DFT results

| Crystal | Space group | Theory | Result | expt. |
|---|---|---|---|---|
| Rb3CeNb2O8 | P-3m1 | r2SCAN+U shifted to the HSE06 gap | refractive index at long wavelengths 1.75; electronic permittivity 3.07; refractive index at 589 nm 1.78; birefringence at long wavelengths 0.056; birefringence at 589 nm 0.059; Abbe number 44 | - |
| Fr2LiGdAt6 | Fm-3m | r2SCAN+rVV10 shifted to the HSE06 gap | refractive index at long wavelengths 2.02; electronic permittivity 4.08; refractive index at 589 nm 2.09; Abbe number 19; onset of direct absorption at 1 per μm 3.43 eV; calculated onset above band gap 0.07 eV | - |
| BaThSb2 | R-3m | r2SCAN+rVV10 shifted to the HSE06 gap | refractive index at long wavelengths 3.77; electronic permittivity 14.2; refractive index at 589 nm 3.31; birefringence at long wavelengths 0.266; birefringence at 589 nm 0.265; onset of direct absorption at 1 per μm 0.82 eV | - |
| CaZrGeO5 | C2/c | r2SCAN shifted to the HSE06 gap | refractive index at long wavelengths 1.84; electronic permittivity 3.40; refractive index at 589 nm 1.87; birefringence at long wavelengths 0.061; birefringence at 589 nm 0.068; Abbe number 44 | - |
| CrVCl4 | C2/c | r2SCAN+U shifted to the HSE06 gap | refractive index at long wavelengths 1.81; electronic permittivity 3.26; refractive index at 589 nm 1.84; birefringence at long wavelengths 0.043; birefringence at 589 nm 0.043; Abbe number 30 | - |
| YWB4 | Pbam | r2SCAN shifted to the HSE06 gap | refractive index at long wavelengths 5.32; electronic permittivity 28.3; refractive index at 589 nm 3.78; birefringence at long wavelengths 0.413; birefringence at 589 nm 0.541; onset of direct absorption at 1 per μm 0.59 eV | - |
| Cs3CeF7 | Cm | r2SCAN shifted to the HSE06 gap | refractive index at long wavelengths 1.50; electronic permittivity 2.24; refractive index at 589 nm 1.51; birefringence at long wavelengths 0.006; birefringence at 589 nm 0.006; Abbe number 45 | - |
| Ca(O2)Cl2 | C2/m | r2SCAN+rVV10 shifted to the HSE06 gap | refractive index at long wavelengths 1.55; electronic permittivity 2.39; refractive index at 589 nm 1.56; birefringence at long wavelengths 0.117; birefringence at 589 nm 0.122; Abbe number 56 | Ca(O2)Cl2 (phase not stated): refractive index 1.69 (single crystal, at 589 nm, greatest principal value) |
| Tl2O2BrCl | Pmm2 | r2SCAN+rVV10 shifted to the HSE06 gap | refractive index at long wavelengths 2.22; electronic permittivity 4.92; refractive index at 589 nm 2.47; birefringence at long wavelengths 0.123; birefringence at 589 nm 0.079; onset of direct absorption at 1 per μm 2.05 eV | - |
| half-Heusler HfRhBi | - | r2SCAN shifted to the HSE06 gap+SOC | refractive index at long wavelengths 4.15; electronic permittivity 17.2; refractive index at 589 nm 4.93; onset of direct absorption at 1 per μm 0.84 eV; calculated onset above band gap 0.08 eV; onset of direct absorption at 10 per μm 1.81 eV | - |
| CuPtCl6 | C2/m | r2SCAN+rVV10 shifted to the HSE06 gap | refractive index at long wavelengths 2.31; electronic permittivity 5.35; refractive index at 589 nm 2.64; birefringence at long wavelengths 0.024; birefringence at 589 nm 0.353; onset of direct absorption at 1 per μm 1.67 eV | - |
| BaCa2Bi2 | P-3m1 | r2SCAN shifted to the HSE06 gap+SOC | refractive index at long wavelengths 2.98; electronic permittivity 8.86; refractive index at 589 nm 3.51; birefringence at long wavelengths 0.055; birefringence at 589 nm 0.729; onset of direct absorption at 1 per μm 1.40 eV | - |
| PbSbO2At | Cmcm | r2SCAN shifted to the HSE06 gap | refractive index at long wavelengths 2.59; electronic permittivity 6.72; refractive index at 589 nm 2.81; birefringence at long wavelengths 0.163; birefringence at 589 nm 0.217; onset of direct absorption at 1 per μm 2.71 eV | - |
| Na2SrNpO4 | P2/m | r2SCAN shifted to the HSE06 gap | refractive index at long wavelengths 1.82; electronic permittivity 3.32; refractive index at 589 nm 1.86; birefringence at long wavelengths 0.126; birefringence at 589 nm 0.149; Abbe number 28 | - |
| LiMnNp2O8 | Cmmm | r2SCAN shifted to the HSE06 gap | refractive index at long wavelengths 2.33; electronic permittivity 5.43; refractive index at 589 nm 2.45; birefringence at long wavelengths 0.322; birefringence at 589 nm 0.365; onset of direct absorption at 1 per μm 2.94 eV | - |
| C7H7N5O3 | P-1 | r2SCAN+rVV10 shifted to the HSE06 gap | refractive index at long wavelengths 1.83; electronic permittivity 3.34; refractive index at 589 nm 1.87; birefringence at long wavelengths 0.395; birefringence at 589 nm 0.450; Abbe number 23 | - |
| LiTl2AgTe2 | Ibam | r2SCAN+rVV10 shifted to the HSE06 gap | refractive index at long wavelengths 3.29; electronic permittivity 10.8; refractive index at 589 nm 4.41; birefringence at long wavelengths 0.121; birefringence at 589 nm 0.356; onset of direct absorption at 1 per μm 1.80 eV | - |
| Li4BiMnO6 | C2 | r2SCAN+U shifted to the HSE06 gap | refractive index at long wavelengths 2.04; electronic permittivity 4.15; refractive index at 589 nm 2.12; birefringence at long wavelengths 0.166; birefringence at 589 nm 0.186; onset of direct absorption at 1 per μm 2.52 eV | - |
| Rb2Ba2UO6 | C2/m | r2SCAN shifted to the HSE06 gap+SOC | refractive index at long wavelengths 1.76; electronic permittivity 3.10; refractive index at 589 nm 1.79; birefringence at long wavelengths 0.088; birefringence at 589 nm 0.097; Abbe number 34 | - |
| AsPoBr | P3m1 | r2SCAN+rVV10 shifted to the HSE06 gap | refractive index at long wavelengths 4.23; electronic permittivity 17.9; refractive index at 589 nm 5.26; birefringence at long wavelengths 0.272; birefringence at 589 nm 0.705; onset of direct absorption at 1 per μm 0.57 eV | - |
| Na6HCl5 | C2/m | r2SCAN shifted to the HSE06 gap | refractive index at long wavelengths 1.59; electronic permittivity 2.53; refractive index at 589 nm 1.61; birefringence at long wavelengths 0.000; birefringence at 589 nm 0.000; Abbe number 39 | - |
| KAlF4 | P21/m | r2SCAN shifted to the HSE06 gap | refractive index at long wavelengths 1.37; electronic permittivity 1.87; refractive index at 589 nm 1.37; birefringence at long wavelengths 0.002; birefringence at 589 nm 0.002; Abbe number 140 | - |
| ErBi2O4Cl | P4/mmm | r2SCAN shifted to the HSE06 gap | refractive index at long wavelengths 2.21; electronic permittivity 4.91; refractive index at 589 nm 2.30; birefringence at long wavelengths 0.077; birefringence at 589 nm 0.069; onset of direct absorption at 1 per μm 2.93 eV | - |
| LaY(PO4)2 | P-3m1 | r2SCAN shifted to the HSE06 gap | refractive index at long wavelengths 1.68; electronic permittivity 2.82; refractive index at 589 nm 1.70; birefringence at long wavelengths 0.042; birefringence at 589 nm 0.042; Abbe number 59 | - |